With PET-OMAD-S (machine-learned potential), we obtain for Mg5Zr4 (I4/mmm) a ΔHf of 0.0 eV per atom.
Calculations on Y3GeTe2 (P-3m1) with PBEsol yield a ΔHf of -1.3 eV per atom.
With rev-vdW-DF2, we obtain for Bi2Te3SeCl8 (P1) a ΔHf of -0.8 eV per atom.
With HSE06, we obtain for CsRbBr2F2 (I4mm) a ΔHf of -1.9 eV per atom.
Calculations on Co2Ga2Ge (P-3m1) with PBEsol yield a ΔHf of -0.3 eV per atom.
Calculations on Hf2Ti2N (Cmmm) with r2SCAN yield a ΔHf of -0.8 eV per atom.
With r2SCAN, we obtain for Na5AuBrCl3 (Cm) a ΔHf of -1.6 eV per atom.
With SevenNet-0 (machine-learned potential), we obtain for Cd3O2Cl2 (P21/c) a ΔHf of -1.1 eV per atom.